First-principles data

## ordered Hf<sub>0.5</sub>Zr<sub>0.5</sub>O<sub>2</sub> [Pc]
PBE0@PBE results
calculated minimum direct band gap: 6.488 eV